DFT results

At the r2SCAN meta-GGA level, the hafnium gallium antimonide Hf2GaSb3 (P-4m2, no. 115) shows a plasma frequency along the a axis of 4.8 eV and a Drude plasma energy ħω_p in the c direction of 2.1 eV.
At the HSE06 + spin-orbit coupling level, electrons in Sr4Bi2S (Cmce) shows a Seebeck coefficient α for a doping density of 1e+18/cm³ at 900 K of -344 uV/K, a Seebeck coefficient α for a doping density of 1e+19/cm³ at 900 K of -196 uV/K and a Seebeck coefficient α for a doping density of 1e+20/cm³ at 900 K of -99 uV/K.